Cd2HgZnTe4 (Pmm2) by hybrid DFT (HSE06) => theoretical widest gap near the Fermi level 1.201 eV, theoretical gap between filled and empty levels 1.201 eV
chalcopyrite CuInS2 (I-42d), Fe substitutional on In, substituted fraction x = 1/8 by DFT (r2SCAN) => lattice constant a 5.496 Å, lattice constant c 11.03 Å, mean distance from the doped site to its 4 nearest neighbours 2.314 Å, change in volume per atom -1.819 %
Nb2W2Mo3 (C2/m), (001) surface, 7.0 Å film by DFT (r2SCAN) (remark: doubtful) => density of states within about 0.2 eV of the Fermi level 0.834 states/eV per atom
4H(b)-TaSe2, Bi substitutional on Ta (site 1 of 2), substituted fraction x = 1/16 by rVV10 (remark: doubtful: the cells may differ in a second way, such as a distortion that only some of them made, so their differences needn't come from the stated change) => density of states within about 0.4 eV of the Fermi level 0.527 states/eV per atom